According to r2SCAN with HSE06 band edges, an aluminum interstitial in α-Si3N4 (in the growth that favours it most, with chemical potentials relative to the elements of -1.03 eV for Al) (remark: a lower state may be missing; an unsure finite-size correction; not checked against measurements) has an energy of formation for net charge -5 with the electron chemical potential at the VBM of 31.09 eV. According to r2SCAN with HSE06 band edges, gadolinium replacing aluminum in Al2MgO4 spinel (Fd-3m) (in the growth that favours it most, with chemical potentials relative to the elements of -1.38 eV for Gd and -0.2 eV for Al) (remark: not converged with the cell's size; the guest's 4f shell is frozen; not checked against measurements) has an energy of formation for net charge 0 with the electron chemical potential at the VBM of 2.86 eV, an energy of formation for net charge -1 with the electron chemical potential at the VBM of 10.20 eV, an energy of formation for net charge -2 with the electron chemical potential at the VBM of 17.97 eV and an E_form (EF at midgap) of 2.86 eV. According to r2SCAN+rVV10 with HSE06 band edges, a phosphorus interstitial in hexagonal BN (in the growth that favours it most, with chemical potentials relative to the elements of 0 eV for P) (remark: a lower state may be missing; an unsure finite-size correction; not checked against measurements) has an energy of formation for net charge -3 with the electron chemical potential at the VBM of 17.50 eV. According to r2SCAN with HSE06 band edges, a magnesium interstitial in zinc-blende ZnS (in the growth that favours it most, with chemical potentials relative to the elements of -1.39 eV for Mg) (remark: a lower state may be missing; not checked against measurements) has an energy of formation for net charge +2 with the electron chemical potential at the VBM of -1.24 eV and an E_form (EF at midgap) of 2.14 eV. According to HSE06, a silicon interstitial in α-As2Te3 (C2/m) (with the pure elements as reservoirs) (remark: a lower state may be missing; not checked against measurements) has an energy of formation for net charge +4 with the electron chemical potential at the VBM of -0.22 eV. According to r2SCAN+rVV10 with HSE06 band edges, a molybdenum interstitial in rhombohedral Bi2Se3 (R-3m) (in the growth that favours it most, with chemical potentials relative to the elements of -0.8 eV for Mo) (remark: a lower state may be missing; not checked against measurements) has an energy of formation for net charge +4 with the electron chemical potential at the VBM of 0.35 eV, an energy of formation for net charge +3 with the electron chemical potential at the VBM of 0.15 eV and an E_form (EF at midgap) of 1.37 eV. According to r2SCAN+rVV10 with HSE06 band edges, Sb on Se's site in MgZnSe2 (P-4m2) (an ordered alloy, in the growth that favours it most, with chemical potentials relative to the elements of 0 eV for Sb and -1.54 eV for Se) (remark: an unsure finite-size correction; not checked against measurements) has an energy of formation for net charge +3 with the electron chemical potential at the VBM of 0.41 eV. At the r2SCAN with HSE06 band edges level, a silver interstitial in Al8SbAs7 (F-43m) (an ordered alloy, in the growth that favours it most, with chemical potentials relative to the elements of 0 eV for Ag) (remark: a lower state may be missing; the defect may not keep this charge in a larger cell; not checked against measurements) shows an energy of formation for net charge +2 with the electron chemical potential at the VBM of 1.48 eV. At the r2SCAN with HSE06 band edges level, chlorine replacing phosphorus in AlGa3P4 (P-43m) (an ordered alloy, in the growth that favours it most, with chemical potentials relative to the elements of -2.23 eV for Cl and -1.05 eV for P) (remark: not checked against measurements) shows an energy of formation for net charge +2 with the electron chemical potential at the VBM of -0.04 eV and an energy of formation for net charge 0 with the electron chemical potential at the VBM of 3.20 eV. At the r2SCAN+rVV10 with HSE06 band edges level, vanadium (V, which isn't a vacancy) on Al's site in AlSb (F-43m) (in the growth that favours it most, with chemical potentials relative to the elements of -0.36 eV for V and -0.36 eV for Al) (remark: a lower state may be missing; not checked against measurements) shows an energy of formation for net charge +2 with the electron chemical potential at the VBM of 2.17 eV. At the r2SCAN with HSE06 band edges level, arsenic replacing oxygen in trigonal YOF (in the growth that favours it most, with chemical potentials relative to the elements of 0 eV for As and -4.19 eV for O) (remark: an unsure finite-size correction; not checked against measurements) shows an energy of formation for net charge +7 with the electron chemical potential at the VBM of -10.82 eV, an energy of formation for net charge +6 with the electron chemical potential at the VBM of -9.15 eV, an energy of formation for net charge +5 with the electron chemical potential at the VBM of -8.92 eV and an energy of formation for net charge +4 with the electron chemical potential at the VBM of -6.00 eV. At the r2SCAN with HSE06 band edges + a hydrogenic model with r2SCAN's band mass level, selenium replacing arsenic in luzonite-type AlGa3As4 (an ordered alloy, in the growth that favours it most, with chemical potentials relative to the elements of -1.45 eV for Se and -0.9 eV for As) (remark: not checked against measurements) shows an energy of formation for net charge 0 with the electron chemical potential at the VBM of 1.24 eV. At the r2SCAN+rVV10 with HSE06 band edges level, lithium replacing gallium in zinc-blende GaSb (in the growth that favours it most, with chemical potentials relative to the elements of -0.98 eV for Li and -0.42 eV for Ga) (remark: an unsure finite-size correction; not checked against measurements) shows an energy of formation for net charge -2 with the electron chemical potential at the VBM of 1.82 eV and an E_form (EF at midgap) of 0.94 eV. According to HSE06, gold replacing boron in Al7BN8 (Cm) (an ordered alloy, with the pure elements as reservoirs) (remark: a lower state may be missing; not checked against measurements) has an energy of formation for net charge +1 with the electron chemical potential at the VBM of 4.65 eV and an energy of formation for net charge 0 with the electron chemical potential at the VBM of 5.38 eV. According to r2SCAN with HSE06 band edges, a tantalum interstitial in cubic La2O3 (Ia-3) (in the growth that favours it most, with chemical potentials relative to the elements of 0 eV for Ta) (remark: a lower state may be missing; an unsure finite-size correction; not checked against measurements) has an energy of formation for net charge +5 with the electron chemical potential at the VBM of -12.75 eV, an energy of formation for net charge +4 with the electron chemical potential at the VBM of -9.64 eV and an E_form (EF at midgap) of -0.44 eV. At the HSE06 level, cadmium replacing germanium in α-quartz GeO2 (with the pure elements as reservoirs) (remark: not checked against measurements) shows an energy of formation for net charge -2 with the electron chemical potential at the VBM of 12.73 eV. According to r2SCAN+rVV10 with HSE06 band edges, lead replacing molybdenum in 2H-MoSe2 (in the growth that favours it most, with chemical potentials relative to the elements of -1.33 eV for Pb and -2.27 eV for Mo) (remark: the defect may not keep this charge in a larger cell; not checked against measurements) has an energy of formation for net charge +2 with the electron chemical potential at the VBM of 4.71 eV, an energy of formation for net charge -3 with the electron chemical potential at the VBM of 7.66 eV and an energy of formation for net charge -4 with the electron chemical potential at the VBM of 9.42 eV. At the r2SCAN with HSE06 band edges level, manganese replacing zirconium in TiZrPb2O6 (R3m) (in the growth that favours it most, with chemical potentials relative to the elements of -4.33 eV for Mn and -9.04 eV for Zr) (remark: not converged with the cell's size; not checked against measurements) shows an energy of formation for net charge +2 with the electron chemical potential at the VBM of -0.52 eV. At the r2SCAN+rVV10 with HSE06 band edges level, bismuth replacing selenium in cadmoselite (CdSe) (in the growth that favours it most, with chemical potentials relative to the elements of 0 eV for Bi and -1.45 eV for Se) (remark: the defect may not keep this charge in a larger cell; an unsure finite-size correction; not checked against measurements) shows an energy of formation for net charge +4 with the electron chemical potential at the VBM of 0.54 eV. At the r2SCAN with HSE06 band edges level, barium replacing cadmium in zinc-blende CdS (F-43m) (in the growth that favours it most, with chemical potentials relative to the elements of -3.3 eV for Ba and 0 eV for Cd) (remark: not converged with the cell's size; not checked against measurements) shows an energy of formation for net charge +2 with the electron chemical potential at the VBM of 1.21 eV, an energy of formation for net charge +1 with the electron chemical potential at the VBM of 1.19 eV, an energy of formation for net charge 0 with the electron chemical potential at the VBM of 1.30 eV and an E_form (EF at midgap) of 1.30 eV. According to r2SCAN+rVV10 with HSE06 band edges, interstitial Ni in zinc-blende InAs (F-43m) (in the growth that favours it most, with chemical potentials relative to the elements of -0.21 eV for Ni) (remark: a lower state may be missing; the defect may not keep this charge in a larger cell; not checked against measurements) has an energy of formation for net charge +3 with the electron chemical potential at the VBM of 2.21 eV. At the r2SCAN+rVV10 with HSE06 band edges level, copper replacing antimony in orthorhombic Sb2Se3 (Pnma) (on the 4c site with 5 Se neighbours at a mean 2.84 Å, in the growth that favours it most, with chemical potentials relative to the elements of -0.31 eV for Cu and -0.62 eV for Sb) (remark: not checked against measurements) shows an energy of formation for net charge +2 with the electron chemical potential at the VBM of 0.26 eV, an energy of formation for net charge +1 with the electron chemical potential at the VBM of 1.31 eV, an energy of formation for net charge -1 with the electron chemical potential at the VBM of 1.61 eV and an energy of formation for net charge -2 with the electron chemical potential at the VBM of 2.13 eV. According to HSE06, selenium replacing oxygen in wurtzite BeO (P63mc) (with the pure elements as reservoirs) (remark: an unsure finite-size correction; not checked against measurements) has an energy of formation for net charge +6 with the electron chemical potential at the VBM of 2.27 eV. At the r2SCAN+rVV10 with HSE06 band edges level, Si on Al's site in Al2SbAs (P-4m2) (an ordered alloy, in the growth that favours it most, with chemical potentials relative to the elements of 0 eV for Si and -0.48 eV for Al) (remark: not checked against measurements) shows an energy of formation for net charge +1 with the electron chemical potential at the VBM of 0.02 eV and an E_form (EF at midgap) of 0.69 eV.